Relaxed structures from a DFT study of Br at the coincidence interface of Cu(111) with Ru(0001)

They can include metastable forms and reference structures, such as a clean host or a free molecule. Learned potentials proposed many of the starting structures, and made any amorphous part.

A slab (BrCu90Ru48), relaxed in r2SCAN with the first 25 atoms held:
139
Lattice="8.8487 2.1895 0 -6.3205 6.5684 0 0 0 34.05" pbc="T T F"
Ru 1.866 1.82 12.896
Ru -0.639 2.51 12.896
Ru 6.286 2.876 12.884
Ru 3.737 3.631 12.874
Ru 1.248 4.398 12.884
Ru -1.245 5.075 12.879
Ru 5.706 5.415 12.874
Ru -3.764 5.81 12.884
Ru 3.176 6.228 12.874
Ru -6.305 6.564 12.896
Ru 0.625 6.947 12.879
Ru -1.93 7.631 12.879
Cu 0.414 1.442 15.114
Cu 5.542 1.466 15.132
Cu 0.399 5.747 15.132
Cu -2.17 5.871 15.132
Cu 3.009 1.429 15.15
Cu 1.751 3.516 15.176
Cu -0.872 3.696 15.15
Cu 6.798 3.752 15.176
Cu -4.779 5.815 15.176
Cu 1.633 7.959 15.15
Cu 4.342 3.646 15.269
Cu -3.458 3.742 15.269
Cu 2.887 5.697 15.269
Br -2.741 4.721 4.391
Ru 1.446 0.369 6.52
Ru 3.352 2.182 6.516
Ru 0.839 2.9 6.517
Ru 7.785 3.253 6.517
Ru -1.682 3.61 6.489
Ru 5.247 3.966 6.521
Ru 2.724 4.717 6.517
Ru 0.228 5.462 6.515
Ru -2.322 6.207 6.486
Ru 4.604 6.544 6.495
Ru 2.091 7.286 6.515
Ru -0.422 8.014 6.512
Ru 1.884 1.808 8.613
Ru -0.639 2.532 8.615
Ru 6.309 2.901 8.608
Ru 3.78 3.632 8.605
Ru 1.256 4.362 8.606
Ru -1.27 5.089 8.597
Ru 5.678 5.45 8.605
Ru -3.804 5.822 8.606
Ru 3.149 6.184 8.606
Ru 0.625 6.916 8.598
Ru -1.907 7.65 8.602
Ru 2.519 8.74 8.613
Ru -2.317 6.186 10.749
Ru 3.361 2.17 10.782
Ru 0.832 2.908 10.787
Ru 7.784 3.262 10.787
Ru -1.69 3.629 10.771
Ru 5.255 3.991 10.784
Ru 2.728 4.735 10.794
Ru 0.199 5.461 10.75
Ru 4.634 6.549 10.783
Ru -4.846 6.913 10.777
Ru 2.101 7.282 10.782
Ru -0.433 8.004 10.76
Cu 1.681 0.728 17.214
Cu 0.393 2.888 17.213
Cu 8.015 2.882 17.214
Cu -0.877 5.094 17.229
Cu 0.419 7.248 17.229
Cu -2.094 7.295 17.227
Cu -2.121 2.916 17.258
Cu 2.961 2.893 17.258
Cu 5.52 2.888 17.27
Cu 1.645 5.046 17.27
Cu -3.396 5.135 17.271
Cu 4.206 5.086 17.313
Cu 2.929 7.26 17.259
Cu 6.748 2.149 19.311
Cu -0.855 2.154 19.299
Cu 1.67 2.168 19.299
Cu 4.212 2.166 19.314
Cu 0.392 4.343 19.309
Cu 2.933 4.348 19.332
Cu 5.474 4.348 19.333
Cu -2.125 4.356 19.317
Cu -5.901 6.542 19.3
Cu -0.855 6.54 19.303
Cu 1.674 6.531 19.314
Cu 4.203 6.548 19.332
Cu -3.378 6.561 19.311
Cu 0.41 1.426 21.37
Cu 2.937 1.431 21.375
Cu 5.465 1.428 21.376
Cu -3.382 3.619 21.388
Cu -0.86 3.613 21.377
Cu 1.667 3.615 21.375
Cu 4.201 3.619 21.383
Cu 6.734 3.612 21.379
Cu -4.644 5.809 21.38
Cu -2.121 5.81 21.382
Cu 0.403 5.803 21.375
Cu 2.935 5.806 21.384
Cu 1.676 7.992 21.376
Cu 1.676 0.691 23.438
Cu -2.123 2.89 23.443
Cu 0.407 2.882 23.437
Cu 2.935 2.885 23.436
Cu 5.461 2.886 23.44
Cu 7.993 2.883 23.438
Cu -0.862 5.074 23.449
Cu 1.664 5.072 23.435
Cu 4.197 5.077 23.442
Cu -2.123 7.262 23.45
Cu 0.399 7.26 23.436
Cu 2.933 7.261 23.441
Cu -3.383 5.076 23.455
Cu -0.863 2.145 25.488
Cu 1.669 2.141 25.484
Cu 4.197 2.138 25.495
Cu 6.727 2.142 25.487
Cu 0.394 4.337 25.495
Cu 2.931 4.334 25.486
Cu 5.463 4.337 25.488
Cu -2.125 4.358 25.536
Cu -5.913 6.527 25.488
Cu -3.369 6.514 25.535
Cu -0.881 6.514 25.53
Cu 1.663 6.526 25.484
Cu 4.203 6.53 25.499
Cu 0.409 1.406 27.536
Cu 2.92 1.437 27.507
Cu 5.471 1.435 27.506
Cu -3.404 3.581 27.51
Cu -0.848 3.581 27.508
Cu 1.664 3.608 27.532
Cu 4.192 3.596 27.535
Cu 6.729 3.609 27.536
Cu -4.678 5.792 27.509
Cu 0.427 5.79 27.504
Cu 2.937 5.791 27.534
Cu 1.658 7.981 27.534

A slab (BrCu91Ru48), relaxed in r2SCAN with the first 25 atoms held:
140
Lattice="8.8487 2.1895 0 -6.3205 6.5684 0 0 0 34.05" pbc="T T F"
Ru 1.866 1.82 12.896
Ru -0.639 2.51 12.896
Ru 6.286 2.876 12.884
Ru 3.737 3.631 12.874
Ru 1.248 4.398 12.884
Ru -1.245 5.075 12.879
Ru 5.706 5.415 12.874
Ru -3.764 5.81 12.884
Ru 3.176 6.228 12.874
Ru -6.305 6.564 12.896
Ru 0.625 6.947 12.879
Ru -1.93 7.631 12.879
Cu 0.414 1.442 15.114
Cu 5.542 1.466 15.132
Cu 0.399 5.747 15.132
Cu -2.17 5.871 15.132
Cu 3.009 1.429 15.15
Cu 1.751 3.516 15.176
Cu -0.872 3.696 15.15
Cu 6.798 3.752 15.176
Cu -4.779 5.815 15.176
Cu 1.633 7.959 15.15
Cu 4.342 3.646 15.269
Cu -3.458 3.742 15.269
Cu 2.887 5.697 15.269
Ru 3.356 2.174 6.507
Ru 0.827 2.9 6.506
Ru 7.784 3.263 6.507
Ru -1.699 3.627 6.507
Ru 5.254 3.994 6.509
Ru 2.726 4.726 6.509
Ru 0.198 5.454 6.503
Ru -2.33 6.185 6.504
Ru 4.624 6.549 6.51
Ru -4.857 6.917 6.507
Ru 2.098 7.28 6.506
Ru -0.433 8.009 6.504
Ru 1.884 1.807 8.611
Ru -0.643 2.535 8.611
Ru 6.309 2.902 8.605
Ru 3.78 3.632 8.604
Ru 1.255 4.361 8.604
Ru -1.275 5.088 8.598
Ru 5.677 5.453 8.604
Ru -3.803 5.819 8.605
Ru 3.152 6.186 8.603
Ru 0.624 6.916 8.598
Ru -1.909 7.646 8.598
Ru 2.519 8.74 8.611
Ru 3.361 2.171 10.774
Ru 0.833 2.907 10.78
Ru 7.784 3.262 10.78
Ru -1.691 3.63 10.774
Ru 5.254 3.99 10.788
Ru 2.728 4.734 10.787
Ru 0.201 5.462 10.752
Ru -2.319 6.185 10.752
Ru 4.636 6.55 10.787
Ru -4.848 6.915 10.78
Ru 2.1 7.283 10.774
Ru -0.433 8.005 10.753
Cu 1.681 0.728 17.212
Cu 0.393 2.887 17.214
Cu 8.015 2.881 17.214
Cu -0.879 5.094 17.23
Cu 0.419 7.247 17.229
Cu -2.094 7.294 17.231
Cu -2.122 2.915 17.258
Cu 2.961 2.892 17.258
Cu 5.521 2.886 17.267
Cu 1.644 5.047 17.27
Cu -3.396 5.134 17.27
Cu 4.206 5.086 17.315
Cu 2.929 7.259 17.257
Cu 6.749 2.147 19.308
Cu -0.855 2.151 19.301
Cu 1.67 2.167 19.3
Cu 4.213 2.166 19.314
Cu 0.391 4.341 19.306
Cu 2.933 4.347 19.333
Cu 5.474 4.344 19.331
Cu -2.127 4.354 19.317
Cu -5.898 6.541 19.299
Cu -0.853 6.539 19.305
Cu 1.676 6.53 19.316
Cu 4.203 6.548 19.333
Cu -3.379 6.559 19.311
Cu 0.409 1.423 21.371
Cu 2.938 1.428 21.374
Cu 5.467 1.423 21.373
Cu -3.387 3.611 21.386
Cu -0.861 3.609 21.374
Cu 1.664 3.612 21.378
Cu 4.2 3.612 21.386
Cu 6.732 3.607 21.377
Cu -4.645 5.808 21.387
Cu -2.121 5.805 21.377
Cu 0.406 5.799 21.373
Cu 2.936 5.803 21.389
Cu 1.679 7.992 21.374
Cu 1.672 0.699 23.442
Cu -2.122 2.88 23.44
Cu 0.402 2.882 23.444
Cu 2.929 2.881 23.44
Cu 5.462 2.879 23.439
Cu 7.99 2.885 23.443
Cu -3.383 5.064 23.444
Cu -0.857 5.067 23.442
Cu 1.665 5.067 23.446
Cu -2.117 7.257 23.441
Cu 0.407 7.256 23.435
Cu 2.927 7.259 23.445
Cu 4.191 5.065 23.45
Cu 4.195 2.14 25.485
Cu 6.723 2.143 25.484
Cu -0.86 2.155 25.515
Cu 1.664 2.156 25.513
Cu -2.113 4.325 25.513
Cu 0.401 4.331 25.527
Cu 2.916 4.327 25.517
Cu 5.457 4.33 25.488
Cu -5.917 6.523 25.484
Cu -3.389 6.52 25.483
Cu -0.852 6.511 25.512
Cu 1.655 6.513 25.513
Cu 4.193 6.521 25.486
Cu 0.404 1.377 27.522
Cu 2.941 1.399 27.528
Cu 5.455 1.422 27.527
Cu -3.405 3.593 27.529
Cu 4.206 3.593 27.529
Cu 6.711 3.587 27.529
Cu -4.655 5.788 27.53
Cu -2.155 5.801 27.52
Cu 2.955 5.805 27.523
Cu 1.668 7.991 27.528
Cu -0.899 3.577 27.589
Cu 1.7 3.577 27.591
Cu 0.402 5.829 27.589
Br 0.396 4.326 29.597

A slab (BrCu90Ru48), relaxed in r2SCAN with the first 25 atoms held:
139
Lattice="8.8487 2.1895 0 -6.3205 6.5684 0 0 0 34.05" pbc="T T F"
Ru 1.866 1.82 12.896
Ru -0.639 2.51 12.896
Ru 6.286 2.876 12.884
Ru 3.737 3.631 12.874
Ru 1.248 4.398 12.884
Ru -1.245 5.075 12.879
Ru 5.706 5.415 12.874
Ru -3.764 5.81 12.884
Ru 3.176 6.228 12.874
Ru -6.305 6.564 12.896
Ru 0.625 6.947 12.879
Ru -1.93 7.631 12.879
Cu 0.414 1.442 15.114
Cu 5.542 1.466 15.132
Cu 0.399 5.747 15.132
Cu -2.17 5.871 15.132
Cu 3.009 1.429 15.15
Cu 1.751 3.516 15.176
Cu -0.872 3.696 15.15
Cu 6.798 3.752 15.176
Cu -4.779 5.815 15.176
Cu 1.633 7.959 15.15
Cu 4.342 3.646 15.269
Cu -3.458 3.742 15.269
Cu 2.887 5.697 15.269
Ru 3.356 2.174 6.508
Ru 0.827 2.9 6.508
Ru 7.784 3.263 6.508
Ru -1.699 3.627 6.508
Ru 5.254 3.995 6.511
Ru 2.726 4.726 6.511
Ru 0.198 5.454 6.504
Ru -2.33 6.186 6.505
Ru 4.624 6.55 6.511
Ru -4.857 6.918 6.508
Ru 2.098 7.28 6.507
Ru -0.433 8.009 6.505
Ru 1.885 1.807 8.613
Ru -0.643 2.535 8.613
Ru 6.309 2.902 8.607
Ru 3.78 3.632 8.605
Ru 1.255 4.361 8.606
Ru -1.275 5.088 8.599
Ru 5.677 5.453 8.605
Ru -3.803 5.819 8.606
Ru 3.152 6.186 8.604
Ru 0.624 6.916 8.599
Ru -1.909 7.646 8.599
Ru 2.519 8.74 8.612
Ru 3.361 2.171 10.775
Ru 0.832 2.907 10.78
Ru 7.785 3.262 10.781
Ru -1.691 3.63 10.775
Ru 5.254 3.99 10.788
Ru 2.728 4.734 10.787
Ru 0.201 5.462 10.753
Ru -2.319 6.185 10.753
Ru 4.636 6.55 10.787
Ru -4.848 6.915 10.781
Ru 2.099 7.283 10.775
Ru -0.433 8.005 10.754
Cu 1.682 0.73 17.212
Cu 0.394 2.89 17.214
Cu 8.016 2.883 17.213
Cu -0.877 5.096 17.228
Cu 0.42 7.25 17.229
Cu -2.094 7.296 17.232
Cu -2.122 2.917 17.258
Cu 2.961 2.894 17.258
Cu 5.521 2.889 17.268
Cu 1.644 5.048 17.27
Cu -3.395 5.136 17.271
Cu 4.207 5.087 17.314
Cu 2.929 7.261 17.258
Cu -0.855 2.156 19.298
Cu 1.669 2.169 19.301
Cu 4.213 2.169 19.315
Cu 6.749 2.151 19.309
Cu 0.39 4.345 19.309
Cu 5.476 4.348 19.334
Cu -2.123 4.357 19.317
Cu 2.933 4.351 19.33
Cu -5.9 6.545 19.3
Cu -0.852 6.542 19.304
Cu 1.675 6.533 19.315
Cu 4.205 6.55 19.331
Cu -3.38 6.563 19.31
Cu 0.405 1.429 21.375
Cu 2.935 1.434 21.373
Cu 5.466 1.429 21.375
Cu -3.382 3.62 21.384
Cu -0.858 3.612 21.381
Cu 1.666 3.618 21.373
Cu 4.201 3.621 21.383
Cu 6.736 3.613 21.38
Cu -4.647 5.812 21.382
Cu -2.122 5.813 21.376
Cu 0.406 5.806 21.377
Cu 2.936 5.809 21.385
Cu 1.679 7.997 21.375
Cu 1.67 0.698 23.433
Cu -2.122 2.888 23.439
Cu 2.935 2.885 23.435
Cu 5.462 2.887 23.441
Cu -3.386 5.079 23.443
Cu -0.863 5.076 23.438
Cu 1.666 5.074 23.438
Cu 4.198 5.079 23.445
Cu -2.123 7.267 23.442
Cu 0.403 7.266 23.433
Cu 2.929 7.265 23.447
Cu 0.416 2.884 23.45
Cu 7.987 2.88 23.457
Cu 1.691 2.137 25.517
Cu 4.197 2.138 25.508
Cu 6.705 2.135 25.522
Cu -0.861 2.153 25.481
Cu 0.386 4.35 25.492
Cu 2.928 4.339 25.48
Cu 5.465 4.34 25.483
Cu -2.127 4.365 25.521
Cu -5.906 6.535 25.496
Cu -3.372 6.523 25.51
Cu -0.878 6.523 25.509
Cu 1.655 6.531 25.493
Cu 4.204 6.54 25.5
Cu 0.39 1.42 27.535
Cu -3.4 3.585 27.504
Cu -0.854 3.585 27.502
Cu 1.656 3.625 27.524
Cu 4.188 3.63 27.509
Cu 6.728 3.621 27.529
Cu -4.67 5.791 27.518
Cu 0.425 5.791 27.514
Cu 2.935 5.803 27.537
Cu 1.68 7.992 27.535
Cu 2.892 1.438 27.573
Cu 5.498 1.431 27.574
Br -2.13 6.827 29.251
